## Ta4AlC3 MAX phase
revPBE results
remark: the same as without the splitting, since it is a metal in revPBE
highest phonon frequency as q → 0 including the nonanalytic term: 696 cm^-1